Calculated properties

Compound	System	Functional	Remark	Lower estimate of log10 of the relative uptake rate, Ru(0001) vs. SiO$_2$, at T = 250 °C	Upper estimate of log10 of the uptake rate on Ru(0001) relative to SiO$_2$ at 250 °C
bare Ru(0001) surface relative to amorphous SiO$_2$ with 4.1 OH nm⁻²	initial uptake of tricarbonyl(trimethylenemethane)ruthenium after the inhibitor acetic acid (100 Pa; a layer with a one-molecule gap in each cell wherever it stays), precursor pressure of 10 Pa	transition-state theory on r2SCAN+rVV10 (no better than guessing on published processes)	this method missed its lab check on sticking probabilities; first steps on ideal surfaces, not a film's selectivity; one patch of a glass that a learned potential made; the limits are for a further step that takes 1 s or no time; the reference surface relaxed to a lower form; the slab has a lower form; this approach missed its lab check on selectivity; uptake on Ru(0001) is rough	-6.5	-4.2